r2SCAN meta-GGA gives Rb₃NaPb₂F₉ (P3̄m1, no. 164) an interband ε2 (3 eV) of 0.08 and an interband ε2 (5 eV) of 0.54.
r2SCAN meta-GGA predicts that ScNi₄Ge₂ (P4₂/mnm, no. 136) has an interband ε2 (3 eV) of 10 and an interband ε2 (5 eV) of 7.3.
r2SCAN meta-GGA gives Nd3Pt2 (R-3) an interband ε2 (3 eV) of 8.6 and an interband ε2 (5 eV) of 7.6.
r2SCAN meta-GGA gives Y₂Cu₂Ge₃ (Cmcm, no. 63) an interband ε2 (3 eV) of 18 and an interband ε2 (5 eV) of 9.2.
r²SCAN+rVV10 gives AgPd₃Te₆ (R3, no. 146) an interband ε2 (0.5 eV) of 118, an interband ε2 (0.75 eV) of 63, an interband ε2 (1 eV) of 42, an interband ε2 (1.25 eV) of 35, an interband ε2 (1.5 eV) of 27 and an interband ε2 (2 eV) of 22.
r2SCAN meta-GGA predicts that HfNi₃Ga₂ (P6₃/mmc, no. 194) has an interband ε2 (0.5 eV) of 83, an interband ε2 (0.75 eV) of 37, an interband ε2 (1 eV) of 26, an interband ε2 (1.25 eV) of 17, an interband ε2 (1.5 eV) of 13 and an interband ε2 (2 eV) of 18.
r2SCAN meta-GGA gives SrLa₂Ag₂Al₇ (R3̄m, no. 166) an interband ε2 (3 eV) of 14 and an interband ε2 (5 eV) of 6.4.
r2SCAN meta-GGA predicts that La₃Ni₄Zn₄ (Immm, no. 71) has an interband ε2 (0.5 eV) of 93, an interband ε2 (0.75 eV) of 62, an interband ε2 (1 eV) of 39, an interband ε2 (1.25 eV) of 33, an interband ε2 (1.5 eV) of 30 and an interband ε2 (2 eV) of 21.